Sc2InAlN4 (Cmmm) by PET-OMat-S (machine-learned potential) → B<sub>0</sub> 193 GPa